Calculated properties

| formula | space group | theory | theoretical band gap [eV] |
|---|---|---|---|
| Cu8Hg4TcSi3Te8Se8 | C2 | r2SCAN+rVV10 | 0.00 |
| In$_7$O$_{32}$V$_8$W | No. 12 | HSEsol | 1.23 |
| Bi$_2$O$_9$Si$_3$ | No. 176 | hybrid DFT (HSE06) | 5.09 |
| I$_3$LiPb | No. 148 | hybrid DFT (HSE06) | 3.59 |
| MoO$_4$Sc | No. 2 | DFT (r2SCAN) | 1.00 |
| ordered In$_{0.125}$Ga$_{0.875}$BF$_4$ | No. 121 | hybrid DFT (HSE06) | 5.48 |
| grossular (Al$_2$Ca$_3$O$_{12}$Si$_3$) | - | hybrid DFT (HSE06) | 7.06 |
| Al$_2$O$_7$Si$_2$ | No. 15 | hybrid DFT (HSE06) | 7.19 |
| O$_8$Pb$_2$Ti$_3$ | No. 12 | DD-r2SCANH with spin-orbit coupling | 3.12 |
| Cu16Ga15SbTe16S16 | P1 | r2SCANh | 1.56 |
| AsAuSr | No. 194 | r2SCAN+rVV10 | 0.00 |
| GdCoAl5 | Cmcm | r2SCAN+rVV10 | 0.00 |